Q: What does PBEsol give for K2Pt8Ge [Amm2]?
A: The shear modulus μ is 49 GPa and the Young's modulus of elasticity is 133 GPa.

Q: What does r2SCAN+U give for HgMn6O13 [P-1]?
A: The shear modulus μ is 34 GPa and the Young's modulus of elasticity is 89 GPa.

Task: estimate the r2SCAN result for Zn3As2O6 (zinc orthoarsenite) [Pbam].
Answer: shear modulus μ 19 GPa and Young's modulus of elasticity 52 GPa

Task: estimate the r2SCAN result for YIn2(PO4)3 [Imma].
Answer: shear modulus μ 65 GPa and Young's modulus of elasticity 172 GPa

Q: What does r2SCAN give for Hf8Zr8C12F9 [P-3m1]?
A: The shear modulus μ is 85 GPa and the Young's modulus of elasticity is 213 GPa.

Q: What does r2SCAN+rVV10 give for Tl4TiO4 [P42/n]?
A: The shear modulus μ is 5 GPa and the Young's modulus of elasticity is 15 GPa.

Task: estimate the r2SCAN result for CaRhO3 [R-3].
Answer: shear modulus μ 51 GPa and Young's modulus of elasticity 137 GPa

Q: What does r2SCAN give for FePd3 [P-3m1]?
A: The shear modulus μ is 44 GPa and the Young's modulus of elasticity is 121 GPa.

Task: estimate the r2SCAN+rVV10 result for TaGa3 [I4/mmm].
Answer: shear modulus μ 97 GPa and Young's modulus of elasticity 240 GPa

Q: What does r2SCAN+rVV10 give for K4TeSe [P4/mmm]?
A: The shear modulus μ is 8 GPa and the Young's modulus of elasticity is 20 GPa.

Task: estimate the r2SCAN result for AcF3 (actinium fluoride) [P63/mmc].
Answer: shear modulus μ 37 GPa and Young's modulus of elasticity 100 GPa

Q: What does r2SCAN+U+rVV10 give for polar corundum gallium ferrite?
A: The shear modulus μ is 97 GPa and the Young's modulus of elasticity is 255 GPa.

Q: What does r2SCAN+rVV10 give for BaB2O4 (BBO) [Pbcn]?
A: The shear modulus μ is 31 GPa and the Young's modulus of elasticity is 80 GPa.
In the lab, BaB2O4 (phase not stated) shows a shear modulus of 11 GPa and a Young's modulus of 30 GPa.

Task: estimate the r2SCAN result for Mn3Ga2C [P4132].
Answer: shear modulus μ 85 GPa and Young's modulus of elasticity 210 GPa

Q: What does r2SCAN+rVV10 give for La4YON4 [C2/m]?
A: The shear modulus μ is 77 GPa and the Young's modulus of elasticity is 196 GPa.

Task: estimate the r2SCAN result for Ca4Bi2O9 [P-3c1].
Answer: shear modulus μ 50 GPa and Young's modulus of elasticity 131 GPa